| compound | space group | system | method | longest O bond length in the first coordination shell [Å] | relative change in the (001) interplanar spacing [%] |
|---|---|---|---|---|---|
| ordered Sn0.5Si0.5O2 | C2221, no. 20 | ε_biax = +2% in the (001) plane | DFT-PBEsol | 1.645 | -0.622 |
| KLaZr2O6 | Pmma, no. 51 | ε_biax = -1.5% in the (001) plane | DFT-PBE | 2.402 | 1.033 |